Crystal & Space group & System & Theory & Remark & Isotropic ²⁷Al hyperfine coupling a [MHz] & Axial ²⁷Al hyperfine coupling b (A∥ = a + 2b) [MHz] \\
\hline
wurtzite AlN & P63mc & Li on Al's site next to Ti on Al's site, charge +1, spin 1, about C1 symmetry, nucleus: Al with 4 N at 1.86 to 1.89 Å, 1.89 Å from the atom with the most spin & PBEsol on HSE06 geometries & the ground state is unsure; the isotropic part lacks core polarization & -10.6 & 0.32 \\